## monoclinic Ba3TcO6 [C2/m]
DFT (r2SCAN) results
ρ_calc: 5.99 g/cm^3
energy relative to the most stable decomposition products: 43 meV per atom
cohesive energy: 5.43 eV atom⁻¹

## tetragonal HfNbSi [P4/nmm]
DFT (r2SCAN) results
ρ_calc: 9.35 g/cm^3
energy relative to the most stable decomposition products: 31 meV per atom
cohesive energy: 6.56 eV atom⁻¹
density of states at the Fermi energy: 0.40 per eV per atom

## monoclinic Ti47ReIn16 [Cm]
DFT (r2SCAN) results
ρ_calc: 6.08 g/cm^3
energy relative to the most stable decomposition products: 17 meV per atom
cohesive energy: 4.35 eV atom⁻¹
density of states at the Fermi energy: 0.68 per eV per atom

## hexagonal ZrCoGa [P-62m]
DFT (r2SCAN) results
ρ_calc: 7.86 g/cm^3
energy relative to the most stable decomposition products: 5 meV per atom
cohesive energy: 4.94 eV atom⁻¹
density of states at the Fermi energy: 0.60 per eV per atom

## tetragonal RuZn3 [I4/mmm]
DFT (r2SCAN) results
ρ_calc: 9.13 g/cm^3
energy relative to the most stable decomposition products: -31 meV per atom
cohesive energy: 2.85 eV atom⁻¹
density of states at the Fermi energy: 0.20 per eV per atom

## monoclinic Y2NiF8 [C2/m]
r²SCAN+U results
ρ_calc: 4.51 g/cm^3
energy relative to the most stable decomposition products: 49 meV per atom

## rhombohedral ZnAl [R-3m]
DFT (r2SCAN) results
ρ_calc: 5.03 g/cm^3
energy relative to the most stable decomposition products: 24 meV per atom
cohesive energy: 2.51 eV atom⁻¹
density of states at the Fermi energy: 0.29 per eV per atom

## trigonal CuMn2O6 [P-31m]
r²SCAN+U+rVV10 results
ρ_calc: 5.32 g/cm^3
energy relative to the most stable decomposition products: 150 meV per atom
density of states at the Fermi energy: 0.40 per eV per atom

## rhombohedral Hf3MoC4 [R-3m]
DFT (r2SCAN) results
ρ_calc: 11.88 g/cm^3
energy relative to the most stable decomposition products: 64 meV per atom
cohesive energy: 7.70 eV atom⁻¹
density of states at the Fermi energy: 0.21 per eV per atom

## tetragonal Fe14GaSi [P4/mmm]
DFT (r2SCAN) results
ρ_calc: 7.63 g/cm^3
energy relative to the most stable decomposition products: 64 meV per atom
cohesive energy: 4.59 eV atom⁻¹
density of states at the Fermi energy: 0.49 per eV per atom

## CsMo3S3 [P63/m]
DFT (r2SCAN) results
ρ_calc: 5.05 g/cm^3
energy relative to the most stable decomposition products: -64 meV per atom
cohesive energy: 4.74 eV atom⁻¹

## orthorhombic La7BiTa8O8N16 [Fmm2], spin-restricted
hybrid DFT (HSE06) results
ρ_calc: 9.40 g/cm^3